L12 Rh3Ti | HSEsol | density of states within about 0.4 eV of the Fermi level 0.569 states/eV per atom
Pd-Sn-Bi compound PdSn6Bi2 [P31m], lead incorporated on the bismuth sublattice (Pb(Bi)), 1 in 6 | HSEsol | density of states within about 0.4 eV of the Fermi level 0.377 states/eV per atom
barium strontium indium oxide Ba2SrInO [P4/mmm] | DFT-HSE06 | density of states within about 0.4 eV of the Fermi level 0.506 states/eV per atom
CaTi2O4 [Cmcm], Na substituting for Ti, 25% Na | DFT-PBEsol | density of states within about 0.4 eV of the Fermi level 0.081 states/eV per atom
W-Au compound W3Au [Fm-3m] | DFT-r2SCAN | density of states within about 0.4 eV of the Fermi level 0.966 states/eV per atom
RbTcF6 [R-3m] | HLE17 (remark: doubtful: the average over energy may be far from the value at the Fermi level itself, and can even change the other way) | density of states within about 0.4 eV of the Fermi level 1.044 states/eV per atom
V-Pd compound V2Pd [Fd-3m], neutral missing vanadium atom (Va(V)), 24-atom cell | DFT (LDA) (remark: doubtful: the average over energy may be far from the value at the Fermi level itself, and can even change the other way) | density of states within about 0.4 eV of the Fermi level 1.033 states/eV per atom
Au-In-Sn compound Au3In4Sn2 [P-3m1], neutral gold-on-tin antisite defect (Au(Sn)), 36-atom cell | DFT-HSE06 | density of states within about 0.4 eV of the Fermi level 0.322 states/eV per atom
Ti4AlSiN2 [P-6m2], neutral N-on-Si antisite, 32-atom cell | DFT-PBEsol | density of states within about 0.4 eV of the Fermi level 0.436 states/eV per atom
Hf-Ir compound Hf5Ir3 [P63/mcm] | DFT (LDA) | density of states within about 0.4 eV of the Fermi level 0.864 states/eV per atom
hafnium titanium vanadium nitride Hf2Ti3VN6 [Pm], fluorine incorporated on the nitrogen sublattice (F(N)) (next to 2 Hf, 2 Ti and 2 V), 1 in 12 | DFT-PBEsol (remark: doubtful: the cell isn't fully relaxed) | density of states within about 0.4 eV of the Fermi level 0.506 states/eV per atom | net spin moment of the cell 0.000 μB | largest spin moment on one atom 0.000 μB
SnSi6C4Ge3 [P1], Al substituting for Si (site 1 of 6), 1 in 18 | r²SCAN+SOC | density of states within about 0.4 eV of the Fermi level 0.101 states/eV per atom
ytterbium arsenide YbAs [Fm-3m], yttrium incorporated on the ytterbium sublattice (Y(Yb)), 1 in 16 | DFT-HSE06 | density of states within about 0.4 eV of the Fermi level 0.989 states/eV per atom
Mg-Ti-Sn compound Mg2TiSn [P4/mmm] | HISS | density of states within about 0.4 eV of the Fermi level 0.400 states/eV per atom
Ge3NbSiTi [C2] | DFT-PBEsol | density of states within about 0.4 eV of the Fermi level 0.342 states/eV per atom
Y-Ru-Ga compound YRuGa [P-6m2], neutral missing ruthenium atom (v(Ru)), 36-atom cell | SOGGA | density of states within about 0.4 eV of the Fermi level 0.753 states/eV per atom
2H AlCu3 martensite, sodium incorporated on the aluminum sublattice (Na(Al)), 12.5% Na | r²SCAN+D3(BJ)-ATM | density of states within about 0.4 eV of the Fermi level 0.289 states/eV per atom
Ca-Pd-Al compound Ca2PdAl3 [P63/mmc], strontium incorporated on the calcium sublattice (Sr(Ca)), 1 in 12 | r²SCAN+rVV10 | density of states within about 0.4 eV of the Fermi level 0.384 states/eV per atom
C5MoSi3W [R3m] | HLE17 (remark: doubtful: the average over energy may be far from the value at the Fermi level itself, and can even change the other way) | density of states within about 0.4 eV of the Fermi level 0.405 states/eV per atom
A15 Mo3Ge [Pm-3n] | LAK | density of states within about 0.4 eV of the Fermi level 0.469 states/eV per atom
Au-Ag-Zn compound Au8AgZn5 [I-4], magnesium incorporated on the zinc sublattice (Mg(Zn)) (site 1 of 2), 1 in 10 | DFT-PBEsol | density of states within about 0.4 eV of the Fermi level 0.278 states/eV per atom
V2Ir3Zn [P4/mmm] | r²SCAN+SOC | density of states within about 0.4 eV of the Fermi level 0.831 states/eV per atom
AuBr2Se6 [P-1], neutral selenium-on-bromine antisite defect (Se(Br)), 27-atom cell | EV93 (remark: doubtful: the average over energy may be far from the value at the Fermi level itself, and can even change the other way) | density of states within about 0.4 eV of the Fermi level 0.302 states/eV per atom
La5OSi3 [Fmmm], neutral missing lanthanum atom (v(La)) (17-fold site), 36-atom cell | DFT-r2SCAN | density of states within about 0.4 eV of the Fermi level 0.613 states/eV per atom
magnesium platinum antimonide Mg2Pt9Sb [P4/mmm], lithium incorporated on the magnesium sublattice (Li(Mg)), 1 in 8 | DFT-PBEsol | density of states within about 0.4 eV of the Fermi level 0.610 states/eV per atom
Sr-Au-Al compound Sr2Au3Al6 [P31m] | r²SCAN-L | density of states within about 0.4 eV of the Fermi level 0.415 states/eV per atom
Ge2Si5Sn5 [Pm], gallium incorporated on the tin sublattice (Ga(Sn)) (next to 1 Ge and 3 Sn), 1 in 10 | DFT-PBEsol | density of states within about 0.4 eV of the Fermi level 0.135 states/eV per atom
L12 Ni3Pt, rhodium incorporated on the nickel sublattice (Rh(Ni)), 1 in 24 | BEEF-vdW | density of states within about 0.4 eV of the Fermi level 1.450 states/eV per atom | spin polarisation near the Fermi level -53.94 % | net spin moment of the cell 19.76 μB | largest spin moment on one atom 0.778 μB
Ir-Rh compound Ir7Rh [Fm-3m], neutral missing rhodium atom (v(Rh)), 32-atom cell | DFT-HSE06 | density of states within about 0.4 eV of the Fermi level 0.749 states/eV per atom
PtNi3GeSi3 [R3], Sb substituting for Ge, 1 in 4 | DFT-PBEsol (remark: doubtful: the average over energy may be far from the value at the Fermi level itself, and can even change the other way) | density of states within about 0.4 eV of the Fermi level 0.329 states/eV per atom
La6RhSb2 [P31m], neutral N interstitial, 27-atom cell | r²SCAN+D3(BJ)-ATM | density of states within about 0.4 eV of the Fermi level 0.984 states/eV per atom
Sr-Mg-Pt-In compound SrMg2PtIn [I4mm], neutral missing strontium atom (v(Sr)), 25-atom cell | DFT-r2SCAN | density of states within about 0.4 eV of the Fermi level 0.447 states/eV per atom